Calculated properties

clean Ru(0001), bis(ethylcyclopentadienyl)ruthenium adsorbed on a full inhibitor layer of imidazole (bound by imidazole → C3H3N2* + ½ H2; 4.4 per nm²), less one molecule per cell,, slab cell with a surface area of 1.57 nm² / transition-state theory on optB88-vdW//r2SCAN+rVV10 (remark: not checked against measurements; with estimated vibrations) / Arrhenius activation energy of molecular desorption (250 °C): 0.90 eV / log10 of the rate constant of molecular desorption in s⁻¹ (150 °C): 7.5 / log10 of the rate constant of molecular desorption in s⁻¹ (250 °C): 9.5 / log10 of the rate constant of molecular desorption in s⁻¹ (350 °C): 10.9
a-SiO2 with an OH site density of 4.1 sites/nm², reaction O-H* + Co(iPr-amd)2 → O-Co(iPr-amd)* + HiPr-amd (Co(iPr-amd)2 = bis(N,N'-diisopropylacetamidinato)cobalt) at a full inhibitor layer of (dimethylamino)trimethylsilane (bound by SiMe3(NMe2) + H* → SiC3H9* + C2H7N; 2.8 per nm²), less one molecule per cell,, surface cell area 1.45 nm², p = 10 Pa / transition-state theory on rev-vdW-DF2//r2SCAN+rVV10 (remark: not checked against measurements; one patch of a glass that a learned potential made; the slab has a lower form; with estimated vibrations) / Arrhenius activation energy of the reaction from the adsorbed state (250 °C): 0.53 eV / log10 of the rate constant of the reaction from the adsorbed state in s⁻¹ (250 °C): 5.8 / log10 of the reverse rate constant in s⁻¹ (250 °C): 7.1 / Arrhenius activation energy of desorption of the gaseous product (250 °C): 0.88 eV / log10 of the rate constant of desorption of the gaseous product in s⁻¹ (250 °C): 10.7 / log10 of the reaction probability per collision (250 °C): -8.0
amorphous RuO2 film on Ru(0001) bearing 3.8 OH/nm² (model of the native oxide on Ru), reaction [C4H9S]* + HfCl4 → Cl* + [C4H9S]HfCl3 at a full inhibitor layer of butanethiol (bound by BuSH + OH* → C4H9S* + H2O; 3.8 per nm²), slab cell with a surface area of 1.57 nm² / optB88-vdW//r2SCAN+rVV10 (remark: not checked against measurements; from a constrained structure, not a true saddle; its electronic state is in doubt; one patch of a glass that a learned potential made) / transition-state energy (relative to the separated reactants): -0.13 eV / activation barrier (from the adsorbed state): 1.17 eV
Si0.5Ge0.5(100)-(2×1), with one H on each dimer atom, reaction Ru(dmbd)(CO)3 → Ru(dmbd)(CO)2* + CO (Ru(dmbd)(CO)3 = tricarbonyl(2,3-dimethylbutadiene)ruthenium), 1.22 nm² cell, gas at 10 Pa / transition-state theory on rev-vdW-DF2//r2SCAN+rVV10 (remark: not checked against measurements; one random arrangement of the alloy; with estimated vibrations) / Arrhenius activation energy of desorption of the gaseous product (250 °C): 0.06 eV / log10 of the rate constant of desorption of the gaseous product in s⁻¹ (250 °C): 11.9